DFT results

We ran DFT-LDA on the (110) face of Ca4PbTe5 (calcium lead telluride) (I4/mmm) (film 9.5 angstroms in thickness) (remark: doubtful: it includes the strain energy of another functional's geometry) and found that its surface energy is 0.43 J/m2.

When the (001) face of orthorhombic perovskite zinc metagermanate (film 5.0 angstroms in thickness) is calculated with HSE, the theoretical smallest direct gap is 3.422 eV.

When permingeatite (Cu3SbSe4) is calculated with rMS-RPBEl, the density of states within about 0.4 eV of the Fermi level is 0.344 states/eV per atom.

We ran PBE0 on VH4O2Cl2 (C2/m) (remark: not the ground state) and found that its theoretical widest gap near the Fermi level is 4.593 eV, its theoretical gap between filled and empty levels is 4.593 eV and its largest spin moment on one atom is 2.422 μB.

We ran r²SCAN on the (110) surface of VMnFeAl (F-43m) (6.0 Å film) (remark: doubtful: the cells may be in different spin or electronic states, so their differences needn't come from the stated change) and found that its surface energy is 1.95 J/m2.

When the (11-20) face of Co3AgCu2 intermetallic (P3m1) (film 3.8 angstroms in thickness) is calculated with HSE (remark: doubtful: the run may have ended in a false, metastable or unconverged electronic or spin state), the work function is 4.06 eV.

When the (11-20) face of Ti2AgAl3 intermetallic (P3m1) (film 4.4 angstroms in thickness) is calculated with GGA-PBEsol, the work function is 4.00 eV.

When the (110) face of Hf3MnIr2 intermetallic (P4/mmm) (film 9.2 angstroms in thickness) is calculated with HSE, the density of states within about 0.2 eV of the Fermi level is 0.253 states/eV per atom, the spin polarisation near the Fermi level is -2.91 % and the largest spin moment on one atom is 4.215 μB.

When MnGaGe (manganese gallium germanide) (I4/mmm) is calculated with MACE-MPA-0 (machine-learned potential), the bulk modulus is 95 GPa.

We ran MS2 on wolframite-type indium orthoniobate and found that its energy of formation is -2.43 eV/atom.

We ran r²SCAN on P substituting for N in Sc3SnN2 (P63/mmc) (1 in 12) and found that its lattice constant a is 3.299 Å, its lattice constant c is 19.66 Å, its mean distance from the doped site to its 6 nearest neighbours is 2.458 Å and its change in volume per atom is 3.054 %.

We ran r²SCAN+D3(BJ) on the (100) surface of Y3Pd2 (P4/mbm) (15.4 Å film) and found that its work function is 3.36 eV.

We ran GGA-PBEsol on Zn2AgF5 (zinc silver fluoride) (Cmcm) (remark: doubtful) and found that its mean electronic relative permittivity is 2.839 and its long-wavelength refractive index (mean over directions) is 1.685.

When a (010)-cut slab of IrAsTe (approximately 12 Å thick, with Se on the outermost Te sites) is calculated with r²SCAN, the ionization energy is 5.51 eV.

When a neutral O vacancy (site 1 of 3) in CaFeTaO5 (C2/c) (32-atom cell) is calculated with GGA-PBEsol, the largest shift of a host atom is 0.708 Å.

When tellurium substituting for iodine (Te_I) (site 1 of 2) in RbKSr2I6 (rubidium potassium strontium iodide) (R3) (site fraction 1/18) is calculated with mBJ, the net spin moment of the cell is 1 μB and the largest spin moment on one atom is 0.482 μB.

We ran r²SCAN on the (10-10) face of Zn3SeTe2 (P6_3mc) (film 10.9 angstroms in thickness) and found that its surface energy is 0.27 J/m2.

We ran DFT-LDA on RhCo3 intermetallic (P4/mmm) and found that its density of states within about 0.2 eV of the Fermi level is 1.575 states/eV per atom, its mean Fermi velocity is 2.606 10⁵ m/s, its spin polarisation near the Fermi level is -16.09 % and its largest spin moment on one atom is 1.559 μB.

When the (110) face of ScTiIrNi intermetallic (F-43m) (film 8.8 angstroms in thickness) is calculated with HISS+SOC, the work function is 3.85 eV.

When barium platinate (C2/m) is calculated with HSE (remark: doubtful: it includes the strain energy of another functional's geometry), the energy of formation is -1.60 eV/atom.

When silver substituting for zirconium (Ag_Zr) in CdI2-type zirconium(IV) telluride (site fraction 1/9) is calculated with OFR2 (remark: doubtful: it includes the strain energy of another functional's geometry), the substitution energy is 4.06 eV.

When gold substituting for tungsten (Au_W) in Ba2WO5 (barium tungsten oxide) (Pnma) (site fraction 1/4) is calculated with r²SCAN+D3(BJ), the net spin moment of the cell is 1 μB and the largest spin moment on one atom is 0.181 μB.

When the (100) face of Zr2InAl intermetallic (I-4m2) (film 6.2 angstroms in thickness) is calculated with HSE, the density of states within about 0.2 eV of the Fermi level is 0.794 states/eV per atom.

We ran SOGGA11 on lutetium substituting for magnesium (Lu_Mg) in Cu2MgSiS4 (Pmn2_1) (site fraction 1/4) and found that its substitution energy is 0.07 eV.